Simulation summary

cubic Al3Y12O5 (space group Ia-3d), (1 1 0) surface by r²SCAN (remark: on (110), next to Y) → r2SCAN E_act for H2_ads dissociation 0.09 eV, r2SCAN final-state (FS) energy of H2 split into neighbouring adsorbates -2.35 eV, H2 dissociation TS energy (r2SCAN) -0.11 eV
monoclinic MnBe35Se36 (space group Cm) by r²SCAN → mean atomic volume 18.1 Å3/atom